Calculated properties

crystal & symmetry & system & functional & remark & result \\
\hline
NiCuSb$_2$ (nickel copper antimonide) & P$\bar{3}$m1, no. 164 & (11$\bar{2}$0) surface plane, thickness t = 4.0 Å & LDA & - & calculated E$_{gap}$ 0.00 eV \\
TiTaSi$_4$ (titanium tantalum silicide) & P2$_1$/m, no. 11 & neutral titanium vacancy (V$_{\mathrm{Ti}}$), vs. pure elements, 24 atoms/cell & PBE & - & energy of formation 1.78 eV \\
ZrTi$_3$S$_5$O$_3$ & Amm2, no. 38 & - & PBEsol & - & average volume per atom 17.0 Å3/atom \\
LiMg6MnO8 & P4/mmm & neutral O vacancy (next to 2 Li and 4 Mg), 32-atom cell, from the pure elements & revPBE & doubtful: it includes the strain energy of another functional's geometry & energy of formation 5.66 eV \\
Ag$_2$BiO$_3$ (silver bismuth oxide) & Pc, no. 7 & mercury at the silver position (Hg$_{\mathrm{Ag}}$) (site 1 of 4), 1 in every 8 substituted & MACE-MPA-0 (machine-learned potential) & - & substitution energy E$_{sub}$ -0.35 eV \\
BiSbSe$_3$ & - & 2D sheet & PBEsol & - & ionisation energy 5.63 eV \\
4H-Ag & - & substitutional gold dopant (Au$_{\mathrm{Ag}}$) (site 2 of 2), doped with 2.78% gold & PBEsol & doubtful & average DOS within approximately ±0.4 eV of the Fermi level 0.274 states/eV per atom \\
MoCr$_2$Si$_6$ (molybdenum chromium silicide) & C222, no. 21 & (001) surface plane, thickness t = 19.3 Å & r2SCAN & doubtful & work function 4.18 eV \\